Calculated properties

According to DFT-r2SCAN, V₃Nb₂Si₄ (space group #14) (remark: the magnetic order is undecided) has a maximum on-site magnetic moment of 0.24 μB, a μ0M of 0.00 T, a Fermi-level spin polarization magnitude of 0.00 % and a lowest energy among non-FM spin configurations, referenced to FM of 0.0 meV per magnetic atom.
At the DFT-HSE06 level, ordered Hg₀.₅Cd₀.₅Te (space group #160) shows a cell volume per atom of 35 Å^3/atom.
At the DFT-r2SCAN level, Mg3Ir2P2 (space group Immm) shows a formation energy from the elements of -0.6 eV/atom.
At the DFT-r2SCAN level, Cu₄Ca₃Si₄(121) surface (space group #71) shows a surface energy γ of 1.1 J m-2.
At the DFT-r2SCAN level, Sn(SeO3)2 (space group P21/c) shows a formation energy from the elements of -1.1 eV/atom.
At the HSEsol level, SnZrO₄ (space group #65) shows a cell volume per atom of 12 Å^3/atom.
At the r2SCAN with independent particles and HSE06's gap, at long wavelengths level, BaCrO4 (space group Pnma) (gap: HSE06, wavelength: 589, thickness: 500) shows a long-wavelength refractive index (IPA) of 2.023 and a long-wavelength birefringence in the independent-particle approximation of 0.041. Experimentally, it has a refractive index of 1.96 (hashemite, at 589 nm, orthorhombic).
At the DFT-HSE06 level, Cu2CdIn2Se5 (space group Cm) shows a total magnetic moment per atom of 0.0 Bohr magnetons per atom.
At the r2SCAN, harmonic level, Pr₅Si₄ (space group #92) shows a highest phonon frequency calculated with r2SCAN of 343 1/cm, a r2SCAN frequency of the softest cell-doubling mode (imaginary shown as negative) of 27 1/cm, an edge wavenumber ratio ν_high/ν_low for the first gap in the r2SCAN lattice vibration spectrum (1 in the absence of a gap) of 1.31 and a harmonic ρc_v(298 K) from r2SCAN of 1.445 MJ/(m³·K).
At the PBEsol with ACBN0's U's level, Cu₂SrGeS₄ (space group #154) shows a mean ACBN0 U_p of the most electronegative anion of 2.4 eV.
At the DFT-HSE06 level, cubic CaGeO₃ perovskite (space group #221) shows a calculated energy gap of 2.8 eV.
At the r2SCAN+rVV10, with independent particles level, RhV₆Si (space group #200) shows an extinction coefficient k of the film at 365 nm of 3.30 and a film refractive index at 365 nm of 2.60.
At the DFT-r2SCAN level, Ga₅Rh₃Y₂ (space group #72) shows a formation energy from the elements of -0.9 eV/atom.
At the r2SCAN+rVV10 level, GeSiTe₃(001) surface (space group #2) shows a surface energy γ of 0.1 J m-2.
At the r2SCAN+rVV10 level, Mg₃Dy (space group #225) shows a formation energy from the elements of -0.1 eV/atom.
According to DFT-r2SCAN, Ac₂Sr₃Ge₄ (space group #14) has a formation energy from the elements of -0.8 eV/atom.
According to DFT-r2SCAN, Sn₃InSc₂(116) surface (space group #141) has a surface energy γ of 0.9 J m-2.
At the AMSET without the carriers' screening of phonons (r2SCAN's bands fitted to HSE06's, with spin-orbit coupling) level, SnSrI₄ (space group #12) shows a Seebeck coefficient calculated with AMSET at 900 K and an electron concentration of 10¹⁹ cm⁻³ of -438 μV/K, a Fröhlich scattering rate for electrons in the pristine material at 900 K of 1033.7 per ps, a relative contribution of polar optical phonons to electron scattering in the pure crystal at 900 K of 84 % and an electrical conductivity at an electron concentration of 10¹⁹ cm⁻³ and 900 K (AMSET) of 3 S/cm.
At the DFT-r2SCAN level, NaMg4Ga (space group Pmma) shows a width of the photon-energy range with indefinite permittivity of 0.00 eV, a chroma C* of 1, a lightness in CIE L*a*b* colour space of 88, an a* (CIE 1976 L*a*b*) of -1, a CIELAB yellow-blue coordinate b* of 0.0 and a smallest principal value of ħω_p of 3.47 eV.
According to r2SCAN0, MoScO₄ (space group #60) (remark: the magnetic order is undecided) has a maximum on-site magnetic moment of 0.51 μB, a μ0M of 0.00 T and a lowest energy among non-FM spin configurations, referenced to FM of -1 meV per magnetic atom.
According to DFT-r2SCAN, Ti₁₀O₁₃ (space group #12) has a total magnetic moment per atom of 0.0 Bohr magnetons per atom.
At the perturbation theory (r2SCAN) level, Ga₄Se₃ (space group #58) shows a high-frequency dielectric constant used as input to AMSET of 11.8.
According to r2SCAN, with independent particles, Mn12Ge5 (space group R32) has an extinction coefficient k of the film at 248 nm of 2.17 and a film refractive index at 248 nm of 2.14.
At the Boltzmann equation in the hybrid HSE06 level, ZnMg₂O₃ (space group #164) (temperature: 300) shows an average lattice thermal conductivity at room temperature from the Boltzmann transport equation (HSE06) of 12.08 W/(m K), a lattice contribution to the thermal conductivity at room temperature, minimized over direction (Boltzmann equation, HSE06 hybrid functional) of 8.75 W/(m K), a lattice thermal conductivity anisotropy ratio κ_max/κ_min at room temperature (BTE, HSE06) of 1.57, an average phonon broadening relative to mode frequency at room temperature from the BTE with the HSE06 hybrid functional of 2.01 % and a coherence (tunnelling) conductivity normalised to total κL at room temperature (HSE06 + BTE) of 4.19 %.